Computed values

r2SCAN+rVV10 gives GeTa2Te4 in P21/c, no. 14 a calculated density of 8.47 g/cm^3, a formation energy with respect to competing phases of -61 meV per atom and an E_coh of 4.82 eV atom⁻¹. r2SCAN+rVV10 gives Fe2SbAs3 in P21 a mean atomic volume of 16.7 Å³/atom. r2SCAN+rVV10 predicts that Ag at an interstitial site (Ag_i) in Li2PbCd21Se24 in R3, no. 146 has an Ag–host binding energy for a single guest atom of -0.04 eV, an effective volume of one added silver atom of 12.0 Å³ and a total magnetic moment of the cell with one extra Ag atom relative to the pristine cell of 1 Bohr magnetons. r2SCAN+rVV10 predicts that Rb5Ag42 in Cmmm, no. 65 has a calculated density of 7.06 g/cm^3, a formation energy with respect to competing phases of 35 meV per atom, an E_coh of 2.89 eV atom⁻¹ and a D(EF) of 0.30 per eV per atom. r2SCANh predicts that TlBa24N8F23 in Cm has a calculated energy gap of 0.97 eV. HSEsol gives Cu3SiTe4 in I-42m, no. 121 a mean atomic volume of 25.0 Å³/atom. r2SCAN meta-GGA predicts that LiSr2SiB3O9 in P63/m, no. 176 has an E_form of -2.78 eV atom⁻¹. r2SCAN meta-GGA gives the HfNTe (010) surface in P2/c, no. 13 a surface energy γ of 0.03 J/m². r2SCAN+rVV10 predicts that Ba2NbO4 in I4/mmm, no. 139 has a max. atomic moment of 0.29 Bohr magnetons, a saturation magnetisation μ_0M_s of 0.00 T, an absolute DOS spin polarization at EF of 0.00 % and a lowest energy among non-FM spin configurations, referenced to FM of -11 meV per magnetic atom. r2SCAN meta-GGA gives SbB3O6 in P213, no. 198 an E_form of -2.22 eV atom⁻¹. r2SCAN meta-GGA gives the Ti4V2Ga2Ge4C3 (010) surface in Cmc21, no. 36 a WF of 4.13 eV. HSE06 hybrid DFT predicts that Mg11Al6Ti6O32 in C2/m, no. 12 has a mean atomic volume of 10.3 Å³/atom. r2SCAN meta-GGA predicts that Ni27Bi15S16 in P1, no. 1 has a K0 of 70 GPa. DD-RSH-CAM with spin-orbit coupling gives Zn2SnSiP4 in I-4 a calculated energy gap of 2.01 eV. derived from HSE06, and from the study of a defect (r2SCAN, against HSE06's band edges) gives Ca incorporated on the Dy sublattice (Ca_Dy) in Nd6Dy9H4O15F11 in Cm, no. 8 (remark: 4f levels left out) an energy separation between the dopant's acceptor level and the closer band edge of 2.62 eV. r2SCAN+D4 predicts that AlGeTe in P-3m1, no. 164 has a G of 20 GPa and a Young's modulus E of 48 GPa.